Q: What does rev-vdW-DF2 give for SiH3Br* → SiH3* + Br* on Si-terminated C54-TiSi2(111) (17.6 preadsorbed Si/nm²) (1.36 nm² cell) (remark: not checked against measurements; the surface itself rearranges; the layer rearranges into a lower form than its reference; the layer has a lower arrangement that the search missed; the search may have missed a lower arrangement of the layer)?
A: The reaction energy for separately adsorbed reactants and products is -1.56 eV.

Q: What does r2SCAN+rVV10//rev-vdW-DF2 give for the elementary step Al(CH3)Cl2* → AlCl2* + CH3* on RhAl(110) with mixed Al/Rh termination (remark: the same calculation in rev-vdW-DF2 missed its lab check)?
A: The forward barrier Ea,fwd, referenced to the adsorbed reactant is 0.29 eV and the TS energy vs. gas-phase reactant is -1.78 eV.

Task: estimate the RPBE//rev-vdW-DF2 result for the surface reaction C2H5_ads → CH3_ads + CH2_ads over Ir(211).
Answer: forward barrier Ea,fwd, referenced to the adsorbed reactant 1.08 eV

Q: What does ωB97M-V/SMD//B3LYP-D4 give for P-O bond cleavage in PH(O)(OCH2CH3)-OCH2CH3 by OH⁻ in aqueous solution (3 further explicit waters, etchant at 1 mol/L, associative path) (remark: this method missed its lab check)?
A: The electronic complexation energy (reactant complex minus separated reactants) is -34.8 kJ mol⁻¹, the electronic energy of TS1 (P–O bond formation) relative to the isolated reactants is -1.5 kJ mol⁻¹, the E_elec rel. to isolated reactants (INT, adduct) is -34.3 kJ mol⁻¹, the electronic energy of TS2 (P–O bond cleavage and 2 H transfers) relative to separated reactants is -19.4 kJ mol⁻¹ and the ΔE_elec of the product complex vs. separated reactants is -141.7 kJ mol⁻¹.

Task: estimate the PBEsol on HSE06 geometries result for interstitial oxygen adjacent to interstitial oxygen in quartz (SiO2) (P3221) (charge +1, spin 1/2, about C2 symmetry, nucleus: O with 2 Si at 1.64 Å, 2.08 Å from the atom with the most spin, mean of 2 alike).
Answer: ¹⁷O Fermi contact term 0.45 MHz, axial component of the ¹⁷O hyperfine tensor, (A∥ − A_iso)/2 1.99 MHz and net spin within the atom's Voronoi cell -0.012 electrons

Task: estimate the harmonic transition-state theory on RPBE//rev-vdW-DF2 result for the reaction AlHI2* → AlHI* + I* on Al/Co-terminated CoAl(110) (remark: the barrier may be too low, as DFT didn't follow the whole path).
Answer: log10 of the reverse rate constant in s⁻¹ at 300 °C, per site at unit coverages 4.0 and reactive sticking coefficient at 300 °C (log10) 0.0

Q: What does optB88-vdW//rev-vdW-DF2 give for the reaction cyclo[C(C(CH)(CH2))CCHC(CH3)CHCH]* → cyclo[C(C(CH)(CH2))CCHC(CH2)CHCH]* + H* on Ru(10-15) (remark: the same calculation in rev-vdW-DF2 missed its lab check)?
A: The forward barrier Ea,fwd, referenced to the adsorbed reactant is 0.72 eV.

Q: What does scalar-relativistic MP2 give for an isolated neutral Mn–Te atom pair (lowest electronic state found, relative to the separate atoms) (remark: not checked against measurements; less sure, as one determinant describes the pair poorly)?
A: The E_int at R = 1.4 Å is 30.37 eV.